| crystal | case | theory | remark | result |
|---|---|---|---|---|
| gas-phase reaction Ti(iPr)Cl3 → TiCl3 + iPr | - | PBE0-D3(BJ) | - | BDE at 298 K 187.3 kJ/mol; reaction entropy at 298 K and 1 bar 181 J/(mol K) |
| gas-phase reaction Zn(vinyl)Cl → ZnCl + vinyl | - | CCSD(T)//PBE0-D3(BJ) | not checked against measurements | BDE at 298 K 354.3 kJ/mol |
| gas-phase reaction PBr2 → PBr + Br | - | ωB97M(2)//PBE0-D3(BJ) | - | BDE at 298 K 258.5 kJ/mol |
| gas-phase reaction TiI(OMe)3 → TiI(OMe)2 + OMe | - | ωB97M(2)//PBE0-D3(BJ) | not checked against measurements | BDE at 298 K 396.9 kJ/mol |
| gas-phase reaction NH2I → NHI + H | - | ωB97M-V//PBE0-D3(BJ) | not checked against measurements | BDE at 298 K 400.3 kJ/mol; Gibbs free energy of reaction at 298 K and 1 bar 366 kJ/mol; Gibbs free energy of reaction at 500 K and 1 bar 342 kJ/mol; Gibbs free energy of reaction at 700 K and 1 bar 317 kJ/mol |
| gas-phase reaction LaCp3(NCMe) → LaCp3 + MeCN | NCMe: acetonitrile | r2SCAN-D4//PBE0-D3(BJ) | not checked against measurements | BDE at 298 K 65.9 kJ/mol |
| gas-phase reaction SiCl4(NH2Me) → SiCl4 + MeNH2 | - | CCSD(T)//PBE0-D3(BJ) | not checked against measurements | BDE at 298 K 20.8 kJ/mol |
| the gas-phase reaction Si(CH2Ph)F3 → SiF3 + CH2Ph | - | CCSD(T)//PBE0-D3(BJ) | - | BDE at 298 K 365.7 kJ/mol |
| gas-phase reaction InMe3(NHMe2) → InMe3 + HNMe2 | - | ωB97M(2)//PBE0-D3(BJ) | this method missed its lab check | BDE at 298 K 80.4 kJ/mol |
| gas-phase reaction SeFCl → SeCl + F | - | ωB97M(2)//PBE0-D3(BJ) | - | BDE at 298 K 328.6 kJ/mol |
| gas-phase reaction Ru(MeCp)2 → Ru(MeCp) + MeCp | - | CCSD(T)//PBE0-D3(BJ) | not checked against measurements | BDE at 298 K 604.5 kJ/mol |
| the gas-phase reaction NbPhCl4 → NbCl4 + Ph | - | ωB97M-V//PBE0-D3(BJ) | not checked against measurements | BDE at 298 K 194.1 kJ/mol; Gibbs free energy of reaction at 298 K and 1 bar 140 kJ/mol; Gibbs free energy of reaction at 500 K and 1 bar 102 kJ/mol; Gibbs free energy of reaction at 700 K and 1 bar 64 kJ/mol |
| gas-phase reaction Ge(allyl)Me3 → GeMe3 + allyl | - | PBE0-D3(BJ) | not checked against measurements | BDE at 298 K 260.0 kJ/mol; reaction entropy at 298 K and 1 bar 166 J/(mol K) |
| gas-phase reaction Fe(CO)4(N2) → Fe(CO)3(N2) + CO | - | r2SCAN-D4//PBE0-D3(BJ) | this method missed its lab check; a ground state's spin is unsure | BDE at 298 K 148.8 kJ/mol |
| gas-phase reaction GaMe2(OAc) → GaMe2 + OAc | - | PBE0-D3(BJ) | not checked against measurements | BDE at 298 K 466.3 kJ/mol; reaction entropy at 298 K and 1 bar 189 J/(mol K) |
| the gas-phase reaction GaMe2(OiPr) → GaMe(OiPr) + Me | - | PBE0-D3(BJ) | not checked against measurements | BDE at 298 K 303.6 kJ/mol; reaction entropy at 298 K and 1 bar 154 J/(mol K) |
| the gas-phase reaction BMe2(SH) → BMe2 + SH | - | CCSD(T)//PBE0-D3(BJ) | not checked against measurements | BDE at 298 K 454.7 kJ/mol |
| the gas-phase reaction MoI3 → MoI2 + I | - | ωB97M(2)//PBE0-D3(BJ) | - | BDE at 298 K 257.1 kJ/mol |
| gas-phase reaction Sr(OH)2 → Sr(OH) + OH | - | ωB97M-V//PBE0-D3(BJ) | not checked against measurements | BDE at 298 K 441.2 kJ/mol; Gibbs free energy of reaction at 298 K and 1 bar 402 kJ/mol; Gibbs free energy of reaction at 500 K and 1 bar 374 kJ/mol; Gibbs free energy of reaction at 700 K and 1 bar 347 kJ/mol |
| gas-phase reaction ScCl2(NH2) → ScCl2 + NH2 | - | r2SCAN-D4//PBE0-D3(BJ) | not checked against measurements | BDE at 298 K 414.0 kJ/mol |
| gas-phase reaction PMe2(vinyl) → PMe2 + vinyl | - | CCSD(T)//PBE0-D3(BJ) | not checked against measurements | BDE at 298 K 344.0 kJ/mol |
| the gas-phase reaction Mg(acac)2(NHMe2) → Mg(acac)2 + HNMe2 | acac: acetylacetonato | ωB97M(2)//PBE0-D3(BJ) | not checked against measurements | BDE at 298 K 68.4 kJ/mol |
| the gas-phase reaction YCl2(SMe) → YCl2 + SMe | - | CCSD(T)//PBE0-D3(BJ) | not checked against measurements | BDE at 298 K 362.5 kJ/mol |
| the gas-phase reaction SeMe(OMe) → SeMe + OMe | - | ωB97M(2)//PBE0-D3(BJ) | not checked against measurements | BDE at 298 K 226.5 kJ/mol |
| gas-phase reaction Si(NMe2)3(OiPr) → Si(NMe2)2(OiPr) + NMe2 | - | r2SCAN-D4//PBE0-D3(BJ) | not checked against measurements | BDE at 298 K 379.6 kJ/mol |
| gas-phase reaction WO(OH)4 → WO(OH)3 + OH | - | ωB97M(2)//PBE0-D3(BJ) | not checked against measurements | BDE at 298 K 397.1 kJ/mol |
| gas-phase reaction IrCp(CO)(NMe3) → IrCp(CO) + NMe3 | - | r2SCAN-D4//PBE0-D3(BJ) | not checked against measurements; a ground state's spin is unsure | BDE at 298 K 148.8 kJ/mol |
| gas-phase reaction Ag(hfac)(NCMe) → Ag(hfac) + MeCN | NCMe: acetonitrile, hfac: hexafluoroacetylacetonato | CCSD(T)//PBE0-D3(BJ) | not checked against measurements | BDE at 298 K 98.1 kJ/mol |
| gas-phase reaction WF5(OSiMe3) → WF5 + OSiMe3 | - | PBE0-D3(BJ) | not checked against measurements | BDE at 298 K 443.5 kJ/mol; reaction entropy at 298 K and 1 bar 191 J/(mol K) |
| gas-phase reaction InMe2(iBu) → InMe2 + iBu | - | ωB97M-V//PBE0-D3(BJ) | not checked against measurements | BDE at 298 K 256.5 kJ/mol; Gibbs free energy of reaction at 298 K and 1 bar 201 kJ/mol; Gibbs free energy of reaction at 500 K and 1 bar 160 kJ/mol; Gibbs free energy of reaction at 700 K and 1 bar 120 kJ/mol |
| gas-phase reaction WCl5(thf) → WCl5 + THF | thf: tetrahydrofuran | PBE0-D3(BJ) | this method missed its lab check; spin-orbit coupling is treated only roughly | BDE at 298 K 92.9 kJ/mol; reaction entropy at 298 K and 1 bar 178 J/(mol K) |
| gas-phase reaction NH2Br → NH2 + Br | - | PBE0-D3(BJ) | not checked against measurements | BDE at 298 K 211.2 kJ/mol; reaction entropy at 298 K and 1 bar 118 J/(mol K) |